formula & symmetry & case & functional & remark & energy of substitution [eV] \\
\hline
Mg$_2$Si (magnesium silicide) & #189 & As incorporated on the Si sublattice (site 2 of 2), 1 in 18 & DFT (LDA) & doubtful: it includes the strain energy of another functional's geometry & -1.34 \\